Computed values

crystal, method, remark, distance to the nearest Ir atom (at the easiest hop's saddle) [Å], height above the clean surface's outermost atom (at the easiest hop's saddle) [Å], Bader charge (at the easiest hop's saddle) [e], magnitude of its Hirshfeld spin moment (at the easiest hop's saddle) [μB]
"Cu/Ir(111) (single Cu adatom, 0.25 ML C)", r2SCAN+rVV10, the added element's arrangement is assumed, 2.44, 0.87, 0.44, 0.00